Computed values

| compound | symmetry | case | theory | remark | surface energy [J/m2] |
|---|---|---|---|---|---|
| YbHg2 | P6/mmm, no. 191 | (10-11) face, film 10.6 angstroms in thickness | DFT-r2SCAN | - | 0.71 |
| InMnI3 | C2/m, no. 12 | (001) face, film 10.6 angstroms in thickness | BEEF-vdW | not the ground state; doubtful: it includes the strain energy of another functional's geometry | 0.05 |
| MnNi2Zn | Fm-3m, no. 225 | (110) face, film 4.0 angstroms in thickness | PBEsol+SOC | doubtful: it includes the strain energy of another functional's geometry | 1.92 |
| VWPd4 | P4/mmm, no. 123 | (110) face, film 7.7 angstroms in thickness | r²SCAN+SOC | doubtful: it includes the strain energy of another functional's geometry | 2.20 |
| Rh2CoSe6 | C2/m, no. 12 | (110) face, film 14.3 angstroms in thickness | DFT-r2SCAN | - | 1.14 |
| CaMgGa2 | Fm-3m, no. 225 | (110) face, film 9.8 angstroms in thickness | DFT-r2SCAN | - | 0.66 |
| LaIr2Ga2 | P4/nmm | (100) surface, 8.5 Å film | r²SCAN+rVV10 | doubtful: it includes the strain energy of another functional's geometry | 1.70 |
| AgZnPO4 | I-4 | (100) surface, 12.8 Å film | SevenNet-0 (machine-learned potential) | - | 0.48 |